DFT results

ClOSr (C2/m) was studied in HSE06+D3, where its volume per atom equals 21.0 A^3/atom.